Computed values

[r2SCAN] Rb2MgCdF6 in Fm-3m: ΔEf = -3.14 eV/atom
[r2SCAN] GaZn₂Pt₅ in Pbam, orthorhombic: ΔEf = -0.56 eV/atom
[r²SCAN+U+rVV10] Cs2InVBr6 in Fm-3m: ΔEf = -1.42 eV/atom
[r2SCAN] Pd₂Hf₃N in Cmmm, orthorhombic: ΔEf = -1.01 eV/atom
[r²SCAN+rVV10] C₁₅H₂₃NO₅ in P1, triclinic: ΔEf = -0.30 eV/atom
[r2SCAN] MnRhPtAl in I-4m2: ΔEf = -0.90 eV/atom
[r²SCAN+U] BaNi2Sn2O7 in I4/mmm: ΔEf = -1.92 eV/atom
[r2SCAN] Ca4In2Sn5 in P2/m: ΔEf = -0.50 eV/atom
[r²SCAN+rVV10] AgLi₂SbSe₄ in I4̄, tetragonal: ΔEf = -0.62 eV/atom
[r2SCAN] Sr2Pt3Zn4In in P-4m2: ΔEf = -0.66 eV/atom
[r2SCAN] CuSrAsSe₃ in P2₁/m, monoclinic: ΔEf = -0.81 eV/atom
[r²SCAN+rVV10] Sr₃K₂Br₈ in C2/m, monoclinic: ΔEf = -2.24 eV/atom